compound, symmetry, system, functional, result
Ni1 Pt8 Ru2, C2/m, Ru-99 Moessbauer spectrometry, DFT-r2SCAN, isomer shift at Ru nuclei with respect to a metallic Ru absorber -0.30 mm/s; Ru Mössbauer quadrupole coupling constant e²qQ -0.03 mm/s; electric field gradient (EFG) Vzz at ruthenium nuclei -0.32 ×10²¹ V/m²; (Vxx − Vyy)/Vzz at the Ru site 0.63
Mn3 S6 Ti1, R3, -, DFT-r2SCAN, titanium site moment 0.41 Bohr magnetons
Ba1 Dy1 Fe4 O7, P21, -, r2SCAN+U, mean atoms-in-molecules (AIM) charge on Ba 1.58 e; mean atoms-in-molecules (AIM) charge on Dy 2.21 e; mean atoms-in-molecules (AIM) charge on Fe 1.45 e; mean atoms-in-molecules (AIM) charge on O -1.37 e
Co4 Ti1 Zr1, F-43m, -, DFT-r2SCAN, volume scaling exponent of the magnetic moment 1.76; B 172 GPa
Ag2 Mg3 Pt1, P4/mmm, -, DFT-r2SCAN, electric field gradient (EFG) Vzz at silver nuclei 0.39 ×10²¹ V/m²; (Vxx − Vyy)/Vzz at the Ag site 0.00
Br3 Yb1, C2/m, -, DFT-HSE06, calculated min. direct gap 2.52 eV
Cr1 Mn2 Zn1, Fm-3m, -, DFT-r2SCAN, Drude plasma frequency 4.73 eV; RMS Fermi velocity 5.15 ×10⁵ m/s; figure of merit ρ0λ 13.3 ×10⁻¹⁶ Ω m²; spin polarization P of the electric current 83 %
Ca2 Cu1 Ge3, Pmm2, -, DFT-r2SCAN, "lightness (L*) 72; CIELAB a* (+ red, − green) -2; b* value -4; C*ab 5"
Au1 B1 S2, C2/c, -, r2SCAN+rVV10, volume 20.7 Å3/atom
Ir12 Si7 Sr2, P-6, -, DFT-r2SCAN, Ir 5d orbital occupancy per atom 8.1; mean energy of the filled iridium 5d states measured from the Fermi level -3.29 eV; Si 3p orbital occupancy per atom 2.8; mean energy of the filled silicon 3p states measured from the Fermi level -4.74 eV
PbAl2O5, Cmcm, -, DFT-r2SCAN, E_hull 121 meV atom⁻¹; cohesive energy of the solid 5.33 eV per atom; theoretical density 6.11 g/cc; formation energy per atom including spin-orbit coupling -2.279 eV per atom
Cl7 Cu2 K2, P-1, -, r2SCAN+rVV10, shortest Cu–Cl distance 2.18 angstrom; shortest K–Cl distance 3.11 angstrom